Calculated properties

PBE+D3(BJ) gives NbMoSe₂S₂ (P3m1, #156) (-1.5% uniaxial strain along [1-100], other dimensions held) a mean density of states in a window of roughly ±0.2 eV centred on E_F of 0.464 states/eV per atom, an elastic strain energy of 2.774 meV per atom and a tension-positive uniaxial stress of -2.823 GPa.